LiLuP2S6 (C2/c) was studied in r2SCAN+rVV10, where its minimum phosphorus–sulfur bond distance d_min equals 2.03 Å, its minimum lithium–sulfur bond distance d_min equals 2.66 Å and its minimum lutetium–sulfur bond distance d_min equals 2.67 Å.

Within r²SCAN, CuZn7 (Fm-3m, cubic) is found to have a minimum copper–zinc bond distance d_min of 2.68 Å and a shortest Zn–Zn bond length of 2.68 Å.

Within r²SCAN, Zr2NbZn6 (P6/mmm, hexagonal) is found to have a shortest Zn–Zn bond length of 2.44 Å, a minimum niobium–zinc bond distance d_min of 2.89 Å and a minimum zirconium–zinc bond distance d_min of 2.93 Å.

Pt6Ag5 (C2/m, monoclinic) was studied in r²SCAN, where its shortest Pt–Pt bond length equals 2.69 Å, its shortest Ag–Ag bond length equals 2.75 Å and its minimum platinum–silver bond distance d_min equals 2.78 Å.

Rb2MnCl5 (I4mm, tetragonal) was studied in r2SCAN+U+rVV10, where its minimum manganese–chlorine bond distance d_min equals 2.30 Å and its minimum rubidium–chlorine bond distance d_min equals 3.41 Å.

Within r²SCAN, PdAu4Al (Amm2) is found to have a minimum gold–aluminum bond distance d_min of 2.69 Å, a minimum palladium–aluminum bond distance d_min of 2.74 Å, a minimum palladium–gold bond distance d_min of 2.77 Å and a shortest Au–Au bond length of 2.82 Å.

YAsP4 (P21/m) was studied in r²SCAN, where its shortest P–P bond length equals 2.16 Å, its minimum arsenic–phosphorus bond distance d_min equals 2.32 Å and its minimum yttrium–phosphorus bond distance d_min equals 2.95 Å.

Within r²SCAN, V2RuGa (Immm, orthorhombic) is found to have a minimum vanadium–ruthenium bond distance d_min of 2.56 Å and a minimum ruthenium–gallium bond distance d_min of 2.57 Å.

Within r2SCAN+rVV10, Rb3K2AuBi2 (R-3m) is found to have a minimum gold–bismuth bond distance d_min of 2.74 Å, a minimum potassium–bismuth bond distance d_min of 3.59 Å, a minimum rubidium–gold bond distance d_min of 3.63 Å and a minimum rubidium–potassium bond distance d_min of 3.81 Å.

Ta5Nb7 (Cmmm, orthorhombic) was studied in r²SCAN, where its shortest Nb–Nb bond length equals 2.85 Å and its minimum tantalum–niobium bond distance d_min equals 2.85 Å.

Within r²SCAN, LaNi2Ga2 (Fddd, orthorhombic) is found to have a minimum nickel–gallium bond distance d_min of 2.39 Å and a minimum lanthanum–nickel bond distance d_min of 2.93 Å.

NaInUCl6 (P-31c) was studied in r2SCAN+U, where its minimum uranium–chlorine bond distance d_min equals 2.64 Å, its minimum sodium–chlorine bond distance d_min equals 2.81 Å and its minimum indium–chlorine bond distance d_min equals 3.18 Å.

Within r²SCAN, NaMgCoH6 (F-43m, cubic) is found to have a minimum cobalt–hydrogen bond distance d_min of 1.52 Å, a minimum magnesium–hydrogen bond distance d_min of 2.32 Å and a minimum sodium–hydrogen bond distance d_min of 2.32 Å.

Within r²SCAN, BaPd2PtGa4 (R-3m) is found to have a minimum palladium–gallium bond distance d_min of 2.62 Å, a minimum platinum–gallium bond distance d_min of 2.65 Å and a minimum barium–gallium bond distance d_min of 3.36 Å.

Within r²SCAN, Na2AgPS4 (Pmn2_1, orthorhombic) is found to have a minimum phosphorus–sulfur bond distance d_min of 2.04 Å, a minimum silver–sulfur bond distance d_min of 2.46 Å and a minimum sodium–sulfur bond distance d_min of 2.83 Å.

CoIn2SnO6 (R3, rhombohedral) was studied in r2SCAN+U, where its minimum tin–oxygen bond distance d_min equals 2.04 Å, its minimum cobalt–oxygen bond distance d_min equals 2.07 Å and its minimum indium–oxygen bond distance d_min equals 2.12 Å.